DFT results

Formula	System	Functional	Remark	Result
2×1-reconstructed Ge(100) with each dimer atom terminated by one H	reaction Ge-H* + SiH2Cl2 → Ge-Cl* + SiH3Cl (ligand's swap with surface hydrogen), surface supercell of 1.28 nm²	r2SCAN+rVV10	-	length of the new Ge-Cl bond in the product 2.19 Å
Si0.5Ge0.5(100)-2×1 with one H saturating the dangling bond of each dimer atom	etch step (*Ge)(*Si)(*SiH)GeH + HCl(g) → (*Si)(*SiH)GeHCl + *GeH (HCl breaking the Ge-Ge back bond), Ge site, starting neighbours H 1.54 Å, Si 2.40 Å, Si 2.46 Å, Ge 2.44 Å, the 2.44 Å bond breaks, 1.22 nm² surface cell	r2SCAN+rVV10	one random arrangement of the alloy	length of the new Ge-Cl bond in the product 2.19 Å; length of the new Ge-H bond in the product 1.53 Å